Task: estimate the SG4 result for an Al₅PAsSb₃(010) slab (space group Imm2) (slab thickness = 8.4 Å).
Answer: VBM depth below vacuum 4.70 eV